Simulation summary

Q: What does rev-vdW-DF2//r²SCAN+rVV10 give for the reaction Ru(tmm)(CO)3 → Ru(tmm)(CO)2* + CO (Ru(tmm)(CO)3 = tricarbonyl(trimethylenemethane)ruthenium) at a full inhibitor layer of (dimethylamino)trimethylsilane (bound by SiMe3(NMe2) + H* → SiC3H9* + C2H7N; 2.5 per nm²) on OH-terminated amorphous HfO2 (6.7 OH nm⁻²) (slab cell with a surface area of 1.19 nm²) (remark: not checked against measurements; a higher saddle may lie on the way; an unconfirmed saddle; one patch of a glass that a learned potential made)?
A: The transition-state energy (relative to the separated reactants) is 2.47 eV, the activation barrier (from the adsorbed state) is 3.03 eV and the shift of the transition-state energy by the inhibitor (inhibited less uninhibited surface, each at its best site) is 1.58 eV.

Q: What does rev-vdW-DF2//r²SCAN+rVV10 give for the reaction [C11H19O2]* + RuO4 → [C11H19O2]O2RuO2* at a full inhibitor layer of 2,2,6,6-tetramethyl-3,5-heptanedione (enol) (bound by Hthd + OH* → C11H19O2* + H2O; 1.4 per nm²), less one molecule per cell, on OH-terminated amorphous SiO2 (4.1 OH nm⁻²) (slab cell with a surface area of 1.45 nm²) (remark: not checked against measurements; an unconfirmed saddle; one patch of a glass that a learned potential made; the slab has a lower form)?
A: The transition-state energy (relative to the separated reactants) is -0.08 eV and the activation barrier (from the adsorbed state) is 0.31 eV.